Calculated properties

## Be10O7N2 in R3m
DFT (PBE) results
cell volume per atom: 7 A^3/atom

## K2NaAlH5 in C2/m
r2SCAN meta-GGA results
cell volume per atom: 15 A^3/atom

## Ni4O5 in C2/m
r2SCAN+U results
cell volume per atom: 10 A^3/atom

## VMnBe4 in F-43m, without spin polarization
r2SCAN meta-GGA results
ρ: 4.46 g cm⁻³
cohesive energy: 4.11 eV atom⁻¹
electronic DOS g(EF): 0.15 per eV per atom